{"compound": "Ca3Ag3As2P", "space_group": "P-6", "method": "AM05", "remark": "doubtful: it includes the strain energy of another functional's geometry", "energy per atom referenced to the P-62m atomic arrangement [meV per atom]": -3.099}